Calculated properties

With PBEsol, we obtain for hafnium substituting for titanium in TiSi2O6 [C222] (substitution level 1/4) a lattice parameter a of 5.178 Å, a b-axis length of 9.554 Å, a length of lattice vector c of 5.882 Å, an average bond length at the dopant site (4 nearest neighbors) of 1.937 Å and a ΔV_atom/V_atom of 1.799 %.